{"compound": "4H-SiC", "space_group": "P63mc", "system": "(V_Si–H_i) defect complex, on the hexagonal site of Si, net spin 2 μB at charge -1 and 1 μB at charge -2, in a metastable form at charge -2", "method": "DD-r2SCAN", "remark": "the spin is unsure; such barriers missed their lab check, and real ones can be far lower", "Marcus capture barrier (electron capture at charge -1) [eV]": 0.29}
{"compound": "hexagonal La2O3", "system": "vanadium incorporated on the La sublattice, net spin 0 μB at charge +2 and 1 μB at charge +1", "method": "HSE06 hybrid DFT", "remark": "such barriers missed their lab check, and real ones can be far lower", "Marcus capture barrier (electron capture at charge +2) [eV]": 0.31}
{"compound": "monoclinic HfO2", "system": "(C_O–Si_Hf) defect complex, on the O site with 4 Hf neighbours at a mean 2.20 Å, net spin 0 μB at charge +2 and 1 μB at charge +1, in a metastable form at charge +2", "method": "HSE06 hybrid DFT", "remark": "it has rearranged away from the named sites; one charge is never the lowest (negative U); such barriers missed their lab check, and real ones can be far lower", "Marcus capture barrier (electron capture at charge +2) [eV]": 0.84}
{"compound": "Si", "system": "(B_Si–Se_Si) defect complex, net spin 0 μB at charge +1 and 1 μB at charge 0", "method": "DD-r2SCAN", "remark": "such barriers missed their lab check, and real ones can be far lower", "Marcus capture barrier (electron capture at charge +1) [eV]": 0.85}
{"compound": "alpha-quartz SiO2", "space_group": "P3221", "system": "(Zr_Si–H_i) defect complex, net spin 0 μB at charge +1 and 1 μB at charge 0", "method": "DD-r2SCAN", "remark": "one charge is never the lowest (negative U); such barriers missed their lab check, and real ones can be far lower", "Marcus capture barrier (electron capture at charge +1) [eV]": 0.65}
{"compound": "beta-Ga2O3", "space_group": "C2/m", "system": "(H_i–O_i) defect complex, net spin 0 μB at charge +1 and 1 μB at charge 0", "method": "HISS", "remark": "a lower electronic state was found; one charge is never the lowest (negative U); one vibration describes it poorly; the host also self-traps holes; from an extrapolated curve; such barriers missed their lab check, and real ones can be far lower", "Marcus capture barrier (hole capture at charge 0) [eV]": 0.06}
{"compound": "ordered Hf0.5Zr0.5O2", "space_group": "Pc", "system": "N_i defect, net spin 1 μB at charge 0 and 0 μB at charge -1", "method": "HISS", "remark": "other motions may carry the capture; one vibration describes it poorly; such barriers missed their lab check, and real ones can be far lower", "Marcus capture barrier (electron capture at charge 0) [eV]": 0.23}
{"compound": "theta-Al2O3", "system": "H_i defect, net spin 1 μB at charge 0 and 0 μB at charge -1", "method": "r2SCAN meta-GGA", "remark": "one charge is never the lowest (negative U); such barriers missed their lab check, and real ones can be far lower", "Marcus capture barrier (electron capture at charge 0) [eV]": 0.06, "Marcus capture barrier (hole capture at charge -1) [eV]": 0.00}
{"compound": "GaN", "system": "(Al_Ga–V_N) defect complex, net spin 0 μB at charge +3 and 1 μB at charge +2", "method": "HISS", "remark": "one charge is never the lowest (negative U); the pair isn't bound at some charges; such barriers missed their lab check, and real ones can be far lower", "Marcus capture barrier (electron capture at charge +3) [eV]": 0.91, "classical capture barrier from the configuration-coordinate curves (hole capture at charge +2) [eV]": 0.00, "Marcus capture barrier (hole capture at charge +2) [eV]": 0.00}